Computed values

| formula | space group | functional | remark | result |
|---|---|---|---|---|
| Ca$_2$Au$_4$InAl$_3$ intermetallic | P$\bar{4}$m2 | r2SCAN | metallic, and in good metals electrons carry most of the heat | B/G 3.48; longitudinal wave velocity 3.74 km s⁻¹; transverse elastic wave velocity v$_t$ 1.71 km s⁻¹; Debye velocity 1.92 km s⁻¹; Θ$_D$ 207 K; minimum lattice thermal conductivity κ$_{min}$ 0.52 W m-1 K-1 |
| SrMgPdAg intermetallic | R3m | r2SCAN | - | ratio of absorption cross-section to particle volume for a small sphere suspended in water at wavelengths of 400 to 700 nm 38 μm²/μm³; ratio of absorption cross-section to particle volume for a small sphere suspended in water at wavelengths of 700 to 1350 nm 6.3 μm²/μm³ |